DFT results

According to DFT-PBEsol, GeO<sub>8</sub>Sn<sub>2</sub>Zn<sub>2</sub> in No. 12 has an atomic volume of 13.0 Å³/atom.
At the DFT-r2SCAN level, ZrHfGe2Si2 in C2 shows an atomic volume of 17.0 Å³/atom.
According to DFT-PBE, ordered Mg<sub>0.25</sub>Zn<sub>0.25</sub>Hg<sub>0.5</sub>Te in No. 82 has an atomic volume of 34.6 Å³/atom.
According to PET-MAD-S 1.6 (machine-learned potential), Ti2NbAl3 in P-3m1 has an atomic volume of 16.2 Å³/atom.